[PBEsol] In₂AlGaS₄ in C2, C2 ordered phase, 33% dissimilar pairs: total energy minus that of the C2 configuration in which 100% of pairs are unlike = -1.255 meV/atom
[HSE06] AgAlSiTe2Se2 in P1: total energy minus that of the C2 configuration in which 100% of pairs are unlike = 10.86 meV/atom
[PBEsol] InScGe2O7 in C2/m, C2 order with 67% unlike pairs: total energy minus that of the C2 configuration in which 100% of pairs are unlike = -2.192 meV/atom
[r²SCAN-L] K2AlGaSe4 in C2, C2 order with 33% unlike pairs (remark: doubtful: it includes the strain energy of another functional's geometry): total energy minus that of the C2 configuration in which 100% of pairs are unlike = -1.263 meV/atom